DFT results

- scandium rhodium carbide (Sc3RhC4) in C2/m, r2SCAN-relaxed structure, c < a < b: r²SCAN with spin–orbit coupling + Boltzmann transport with a constant relaxation time (remark: the same calculation in r2SCAN missed its lab check on Hall coefficients for a constant mean free path; so anisotropic that a polycrystal's value can lie far from the mean) ordinary Hall coefficient R0 in the weak-field limit at 295 K, averaged over directions (negative for electron-like carriers) 12.8 ×10⁻¹⁰ m³/C
- clean Rh(111), O atom (in ClMoO2; bonded to Mo, and to Rh of the surface; one of 2 alike) of the adsorbed product of the step MoO2Cl2 → MoO2Cl* + Cl*, adsorbed at an areal density of 1.01/nm²: r²SCAN ΔSCF on r²SCAN+rVV10 geometries (remark: not checked against measurements; the product may have lower forms) O 1s binding energy shift relative to O bonded to Mo in gas-phase MoO2Cl2 (work function of the adsorbate-free surface added) -3.36 eV, O 1s initial-state shift vs. Mo-bound O in MoO2Cl2(g), adsorbate-free surface work function added -0.40 eV, electronic relaxation part of the work-function-corrected oxygen 1s XPS shift vs. O attached to Mo in MoO2Cl2 vapour (Φ of the adsorbate-free surface added) -2.96 eV
- polar dissociation of an isolated SnCl4 molecule to SnCl3⁺ and Cl⁻ by electron impact: r²SCAN-D4//ωB97X-D3(BJ) (remark: not checked against measurements) thermochemical onset at 0 K 8.67 eV
- CH2CHCH2* + O* → CH2CCH2* + OH* step on the (111) surface of Mo: rev-vdW-DF2 (remark: not checked against measurements) reaction energy with each species adsorbed separately 0.53 eV
- SiH2Cl adsorbed on Si-terminated C54-TiSi2(111) precovered with 8.8 Br per nm², 1.36 nm² cell: rev-vdW-DF2 (remark: the surface itself rearranges; the layer has a lower arrangement that the search missed; the search may have missed a lower arrangement of the layer; may include a further rebuilding of the surface; the layer is metastable) shortest bond from adsorbate Si to surface Si 2.40 Å, intra-adsorbate Si–H bond length 1.49 Å, intra-adsorbate Si–Cl bond length 2.08 Å
- argon–molybdenum neutral-atom pair in isolation, most stable electronic state found, E = 0 for the dissociated atoms: scalar-relativistic MP2 (remark: not checked against measurements) interaction potential at an internuclear distance of 1.4 Å 25.64 eV, interaction potential at an internuclear distance of 1.5 Å 17.54 eV, interaction potential at an internuclear distance of 1.6 Å 12.04 eV, interaction potential at an internuclear distance of 1.8 Å 6.080 eV, interaction potential at an internuclear distance of 2 Å 3.173 eV, interaction potential at an internuclear distance of 2.2 Å 1.574 eV
- gaseous SiCl(OH)2, name: chlorodihydroxosilicon: CCSD(T)//ωB97X-D3(BJ) (remark: not checked against measurements) vertical ionization potential 8.59 eV, adiabatic ionization energy 7.12 eV, EA_vert 1.09 eV, EA (adiabatic) 2.05 eV, VDE (anion) 3.29 eV
- low-cristobalite SiO2(101) carrying 4.9 single (Q³) SiOH groups per 100 Å², reaction O-AlBr2* + H → O-AlBr* + HBr (ligand's removal by a hydrogen atom; following O-H* + AlBr3 → O-AlBr2* + HBr; the grafted Al is bonded to one O and one OH of the surface), 1.63 nm² supercell: transition-state theory on RPBE//r²SCAN+rVV10 (remark: not checked against measurements; the products lie above the transition state) log10 of the barrier-crossing rate in s⁻¹ per vacant site from the gas phase at 100 °C and 1 Torr -2.6, log10 of the barrier-crossing rate in s⁻¹ per vacant site from the gas phase at 200 °C and 1 Torr -1.0, log10 of the barrier-crossing rate in s⁻¹ per vacant site from the gas phase at 300 °C and 1 Torr 0.0, log10 of the barrier-crossing rate in s⁻¹ per vacant site from the gas phase at 400 °C and 1 Torr 0.7
- N_O at the 180° (11-20) DW in R3c-LiNbO3, Y-type wall, q = -1, defect at (0.625, 0.875, 0.25) in the rhombohedral cell of the paraelectric parent, 82 Å² of wall per defect: r²SCAN on r²SCAN+rVV10 geometries (remark: not checked against measurements; uncorrected for its images' field, which can attract the wall) energy barrier for the domain wall to step through the defect in the easier direction 0.122 eV, Ea for the wall step through the defect, harder direction 0.236 eV, maximum cumulative energy rise as the domain wall passes the defect, easier direction 0.214 eV, overall DW propagation barrier across the defect site (harder direction) 0.248 eV
- 2H-MoS2, interstitial hydrogen (H_{i}), 2H polytype, at the measured lattice, charge -1, Cs symmetry, local vibrational mode: the 3rd highest of 3, a bend or wag of H across its bond to S: r²SCAN harmonic vibrational frequency 655 cm^-1, ω_harm (³²S → ³⁴S, one atom 1.43 Å from the defect H) 655 cm^-1
- tantalum phosphide (TaP) in I41md, self-supporting film (orientation (100), thickness 0.66 nm), 4 ML thick: RPBE on rescaled r²SCAN geometries (remark: this method missed its lab check on elements' work functions) work function Φ 4.70 eV
- clean Ru(0001), reaction Ru(chd)(CO)3 → C9H7O3Ru* + H* (by C-H scission; Ru(chd)(CO)3 = tricarbonyl(1,3-cyclohexadiene)ruthenium) at a full inhibitor layer of butanethiol (bound by BuSH → C4H9S* + ½ H2; 5.7 per nm²), less one molecule per cell,, 1.57 nm² supercell: r²SCAN+rVV10 (remark: an unconfirmed saddle) reacting C-H distance at the transition state 1.81 Å, reacting H-Ru distance at the transition state 1.80 Å, reacting C-Ru distance at the transition state 3.45 Å
- Pca2₁ Hf0.5Zr0.5O2 with 12.5% Ti on the cation sites, (001) film, +2% biaxial strain, Hf14Zr14Ti4O64 SQS cell, single domain, axis 1 = long axis, axis 3 ∥ P (fluorite reference): LDA (remark: not checked against measurements) elastic constant C11 225 GPa, elastic constant C22 356 GPa, elastic constant C33 343 GPa, elastic constant C23 104 GPa, elastic constant C13 60 GPa, elastic constant C12 61 GPa
- wurtzite GaN with Sr on 12.5% of the cation sites and Sn on 12.5% of the cation sites, stress-free, one quasi-random Ga36Sr6Sn6N48 cell: HSE06 (remark: not checked against measurements) unit-cell parameter a 3.325 Å, unit-cell parameter c 5.351 Å
- clean Cu(111), reaction C3H7Cl2Si* + H2O → C3H8Cl2Si + OH* at a full inhibitor layer of trichloro(propyl)silane (bound by Si(nPr)Cl3 → SiC3H7Cl2* + Cl*; 2.0 per nm²), 1.48 nm² supercell: rev-vdW-DF2//r²SCAN+rVV10 (remark: r2SCAN+rVV10 missed its lab check on layers' densities and losses; includes a rearrangement of the surface) surface reaction barrier starting from the adsorbed state 1.23 eV
- the gas-phase reaction SiF3(NHEt) → SiF3 + NHEt: PBE0-D3(BJ) Si-L bond length in the reactant (L = leaving ligand, bound through N) 1.669 Å, total Wiberg-Mayer bond order to the leaving ligand 0.91, k_rel (relaxed force constant) of the bond undergoing dissociation 524 N/m, Bader charge of the leaving ligand in the reactant -0.74 e, unrelaxed electronic dissociation energy 475 kJ/mol
- am-Ga2O3, O atom (bonded to 3 Ga at 1.86 to 1.94 Å) (the 3rd highest in coupling of 3 such), quenched structure 2, no defects: r²SCAN (remark: such values missed their lab check; a learned potential made the glass) ¹⁷O quadrupolar coupling constant C_Q 5.70 MHz, quadrupolar asymmetry 0.34
- slab model of the orthorhombic Pca21 Hf0.5Zr0.5O2 (011) surface (free-standing, 8 cation layers), polar axis c, Hf and Zr in alternate planes, with 1 × (O replaced by NH) on each face per 37 Å² cell, faces named by its polarization as cut: PBEsol on r²SCAN+rVV10 geometries (remark: not checked against measurements) energy of the parent bulk crystal relative to the bulk monoclinic (P21/c) phase 55.2 meV per cation
- Os in P63/mmc, freestanding nanowire (growth direction [10-10], diameter 0.55 nm), 8 atoms/cell, 300 K, I ∥ wire axis: PBEsol on rescaled r²SCAN geometries (remark: not checked against measurements; functionals differ widely on its moments; its moments gain little, and may vanish with more k-points) ballistic Landauer conductance 4.90 G₀, ballistic conductance normalised to cross-sectional area 1.62 ×10¹⁵ S/m², ballistic conductance per area normalized to the bulk value 1.42, σ/σ_bulk (same constant τ) 0.865
- otherwise H-covered Si(110), reaction SiCl4(g) → SiCl3* + Cl* (dissociative adsorption) at two bonded surface atoms (bare Si and bare Si), 1.25 nm² cell: HSE06-D3(BJ)//r²SCAN+rVV10 with a CCSD(T) cluster correction (remark: not checked against measurements) E_ads of the unreacted molecule (negative = bound) -0.43 eV, energy of the product relative to the separated reactants -2.35 eV
- hydrogen interstitial (H_i) in amorphous In-Ga oxide with In:Ga = 1:2, 180-atom model no. 1, EF = E_CBM, chemical potential from ½H2: HISS (remark: a learned potential made the glass; not checked against measurements; includes a lasting rearrangement of the glass) E_form at the most stable site (OH beside 2 trapped e⁻, q = -1) -0.60 eV
- low-density amorphous structure of InGaZnO4 at 5.24 grams per cubic centimetre, O atom (neighbours Zn at 1.85 Å (which has 3 O), Ga at 1.90 Å (5 O), Ga at 1.95 Å (4 O); 3.53 Å from the defect) at an O vacancy (charge 0; the missing O was bonded to 1 In, 1 Ga and 1 Zn; nearest metals Ga at 1.5 Å, In at 1.9 Å, Zn at 3.0 Å, Zn at 3.4 Å and Zn at 3.7 Å), 1 eV broadening, energies calibrated against the measured ZnO peak: r²SCAN with a full core hole (remark: not checked against measurements; a learned potential made the glass) peak absorption cross section at the oxygen K edge (1st peak out of 3) 1.10 Mb, X-ray absorption cross-section σ at the 2nd of 3 O K-edge peaks 0.76 Mb, O K-edge XAS peak height (absolute cross section, 3rd of 3 peaks) 0.45 Mb
- vanadium bromide (VBr2) in C2/m: r²SCAN+rVV10//rev-vdW-DF2 (remark: not checked against measurements; open d shells are described poorly without a U) Gibbs formation energy at 200 °C under 1 bar Br2, from solid V, harmonic phonons -1.220 eV atom⁻¹, Gibbs formation energy at 300 °C under 1 bar Br2, from solid V, harmonic phonons -1.165 eV atom⁻¹, Gibbs formation energy at 400 °C under 1 bar Br2, from solid V, harmonic phonons -1.112 eV atom⁻¹
- intermediate in the aqueous cleavage of the Si-O bond of Si(OH)2F-OSi(OH)3 (a cluster model of SiO2) by HO2⁻ (keeping its O-O bond), 3 further explicit waters, etchant at 1 mol/L, associative path; at this point: adduct: ωB97M-V/SMD//B3LYP-D4 Si-O Wiberg bond order (bond to the leaving group) 0.65, net atomic charge of the silicon centre from intrinsic atomic orbitals 1.91 e, intrinsic atomic orbital (IAO) charge of the departing oxygen -1.02 e